First-principles data

formula	space group	system	functional	remark	result
RbMgBi	P4/nmm	Te substituting for Bi, 1 in 8	GGA-PBEsol	-	substitution energy -0.30 eV
intermetallic Fe₃PtPd₂Ni₂	Cm, No. 8	neutral antisite palladium on the iron sublattice (next to 2 Fe, 4 Ni, 4 Pd and 2 Pt), 32-atom supercell, referenced to the pure elements	GGA-PBEsol	-	energy of formation 0.00 eV
intermetallic RuNi₄Al₅	P4/m, No. 83	neutral antisite ruthenium on the nickel sublattice, 30-atom supercell, referenced to the pure elements	GGA-PBEsol	-	energy of formation -0.01 eV
Ge2 Si2 Ti3 V1	Pmmm, No. 47	neutral vacant germanium site, 32 atoms/cell	r²SCAN	-	DOS within ~0.4 eV of EF 0.668 states/eV per atom
MgSc4AgZn2	R-3m	-	r²SCAN	-	DOS within ~0.2 eV of EF 0.722 states/eV per atom
fluorite cerium dioxide	-	niobium on the cerium site, substituted fraction x = 1/8	GGA-PBEsol	-	substitution energy 2.77 eV
Pd6Al5	Immm	-	r²SCAN	-	lattice constant a 4.294 angstrom; unit-cell parameter b 5.892 angstrom; cell parameter along the c axis 12.89 angstrom; density ρ 7.878 g cm⁻³; nearest-neighbor distance averaged over all atoms 2.592 angstrom; minimum interatomic distance 2.578 angstrom
CuAlTe₂ (copper aluminum ditelluride)	I4̄2d, No. 122	manganese on the aluminum site, substituted fraction x = 1/10	GGA-PBEsol	doubtful	substitution energy 1.21 eV
intermetallic ScHfAl₄	F4̄3m, No. 216	-	r²SCAN+SOC	-	DOS within ~0.4 eV of EF 0.365 states/eV per atom
Cd1 Cu2 S3 Se1 Si1(010)	Cm, No. 8	film thickness 11.6 Å	HSE	-	ionization potential (IP) 6.39 eV
Nb₂PdS₆ (niobium palladium sulfide)	C2/m, No. 12	-	TM	-	DOS within ~0.4 eV of EF 0.160 states/eV per atom
Al2 As1 In1 P2(100)	I4̄m2, No. 119	film thickness 4.0 Å	r²SCAN+D4	-	surface formation energy 0.79 J m⁻²
InSe₂ (indium selenide)	C2/m, No. 12	sheet, 2-layer	SCAN	-	theoretical energy band gap 0.70 eV
intermetallic Ag₄Al₃	R3, No. 146	neutral hydrogen interstitial, 28 atoms/cell	GGA-PBEsol	-	DOS within ~0.4 eV of EF 0.295 states/eV per atom
Fe2Pd6Ag	-	(001) film, about 8 Å thick (on the ordered crystal's own axes), with Ni for the outermost Fe	GGA-PBEsol	-	DOS within ~0.2 eV of EF 1.450 states/eV per atom; spin polarization ratio near the Fermi energy -58.96 %; largest atomic spin magnetic moment 1.031 μ_B
4Hb-TaS2	P63/mmc	sheet, 3 layers	LDA	-	DOS within ~0.2 eV of EF 0.561 states/eV per atom
TaMoN (tantalum molybdenum nitride)	P4/nmm, No. 129	manganese on the tantalum site, substituted fraction x = 1/8	optB88-vdW	doubtful: it includes the strain energy of another functional's geometry	substitution energy 2.01 eV
La₂YLu₃O₉ (lanthanum yttrium lutetium oxide)	P3m1, No. 156	-	MACE-MPA-0 (machine-learned potential)	-	C11 194.0 GPa; C12 148.6 GPa; C13 88.51 GPa; C33 158.1 GPa; C44 65.33 GPa
N1 Te1 Ti3	Cmcm, No. 63	neutral hydrogen interstitial, 30-atom supercell, referenced to the pure elements	SevenNet-0 (machine-learned potential)	-	energy of formation -0.23 eV
VSe₅ (vanadium selenide)	Cmcm, No. 63	-	r²SCAN+rVV10	doubtful: the k-mesh, or the interpolation on it, may be too coarse	DOS within ~0.4 eV of EF 0.156 states/eV per atom
intermetallic CrAu₃	I4/mmm, No. 139	neutral vacant gold site (site 2 of 2), 32 atoms/cell	PBEsol+DMFT	-	largest long-lived d-shell local moment in the paramagnetic state 4.506 μ_B; largest instantaneous d-electron local moment 4.566 μ_B
HfZr2CN2	I4/mmm	Si substituting for C, 1 in 5	AM05	doubtful: it includes the strain energy of another functional's geometry	substitution energy 3.48 eV
intermetallic Ru₄FeGa₅(110)	P4/mmm, No. 123	film thickness 6.3 Å	GGA-PBEsol	-	nearest-neighbor distance averaged over all atoms 2.519 angstrom; film thickness (nucleus to nucleus) 4.468 angstrom; minimum interatomic distance 2.418 angstrom
CuFeSb (copper iron antimonide)	R3m, No. 160	(112̄0) surface plane, film thickness 8.1 Å	SOGGA	doubtful: it includes the strain energy of another functional's geometry	surface formation energy 1.38 J m⁻²